First-principles data

| formula | symmetry | functional | result |
|---|---|---|---|
| Sr₃WO₆ | R3̄ | r²SCAN | ⟨V_Bader⟩(Sr) 17.5 Å^3; ⟨V_Bader⟩(W) 8.7 Å^3; ⟨V_Bader⟩(O) 16.5 Å^3 |
| Cd₄Te₃Se | Pmm2 | r2SCAN+rVV10 | ⟨V_Bader⟩(Cd) 24.0 Å^3; ⟨V_Bader⟩(Te) 44.0 Å^3; ⟨V_Bader⟩(Se) 35.8 Å^3 |
| NaCrVSe₄ | Pm | r²SCAN | ⟨V_Bader⟩(Na) 10.4 Å^3; ⟨V_Bader⟩(Cr) 10.4 Å^3; ⟨V_Bader⟩(V) 10.1 Å^3; ⟨V_Bader⟩(Se) 32.0 Å^3 |
| CdMnIn₂Cl₆ | R3̄ | r2SCAN+U+rVV10 | ⟨V_Bader⟩(Cd) 15.3 Å^3; ⟨V_Bader⟩(Mn) 11.0 Å^3; ⟨V_Bader⟩(In) 30.1 Å^3; ⟨V_Bader⟩(Cl) 28.4 Å^3 |
| Ba₃Lu₂WO₉ | P3̄m1 | r²SCAN | ⟨V_Bader⟩(Ba) 23.0 Å^3; ⟨V_Bader⟩(Lu) 11.4 Å^3; ⟨V_Bader⟩(W) 8.5 Å^3; ⟨V_Bader⟩(O) 13.9 Å^3 |
| NpO₂(IO₃)₂ | P2₁/c | r2SCAN+rVV10 | ⟨V_Bader⟩(Np) 14.0 Å^3; ⟨V_Bader⟩(I) 16.8 Å^3; ⟨V_Bader⟩(O) 15.3 Å^3 |
| Li₂(BF₄)F | I4₁/amd | r²SCAN | ⟨V_Bader⟩(Li) 3.0 Å^3; ⟨V_Bader⟩(B) 1.0 Å^3; ⟨V_Bader⟩(F) 14.4 Å^3 |
| HfZr3Rh2 | P4mm | r²SCAN | ⟨V_Bader⟩(Hf) 17.2 Å^3; ⟨V_Bader⟩(Zr) 16.6 Å^3; ⟨V_Bader⟩(Rh) 22.8 Å^3 |